First-principles data

Ga1 Hf1 Zn1 in P-6m2 / PBEsol / E<sub>f</sub>: -0.42 eV atom⁻¹
Fe5Co4Ge in R-3m / r2SCAN / E<sub>f</sub>: -0.18 eV atom⁻¹
TiCd in P4/nmm / PBEsol / E<sub>f</sub>: -0.08 eV atom⁻¹
SrIn4 in C2/m / r2SCAN / E<sub>f</sub>: -0.41 eV atom⁻¹